Simulation summary

According to HSE06 hybrid DFT, In2CO (R-3m) has a ΔHf of 0.0 eV per atom.